HSE06 predicts that V_O defect in the interface region of a-Al$_2$O$_3$ on a-SiO$_2$ (1.2 Å from interface 1 in a-Al$_2$O$_3$, coordinated by 3 Al) (remark: one site in one model; a metastable level; this method missed its lab check) has a transition level above valence band of amorphous Al2O3 (+1/0) of 3.41 eV, a transition level below conduction band of amorphous Al2O3 (+1/0) of 2.03 eV, a transition level above valence band of amorphous SiO2 (+1/0) of 3.93 eV and a transition level below conduction band of amorphous SiO2 (+1/0) of 3.55 eV.